DFT results

At the one-shot HSE06 on r²SCAN+rVV10 orbitals and geometries level, a T-phase (P42/nmc) ZrO2 (101) film with 6 layers of metal ions and vacuum on both sides (orientation given for a 3.6 × 3.6 × 5.2 Å bulk cell, uncapped, barium doping in the outermost cation plane, 1 Ba in place of Zr with 1 oxygen vacancy per 45 Å² cell) (remark: the same calculation in r2SCAN+rVV10 missed its lab check; includes the doped film's leaving its phase with the dopants in the middle) shows a segregation energy of barium relative to its mid-film position, negative means favorable of -2.261 eV per Ba.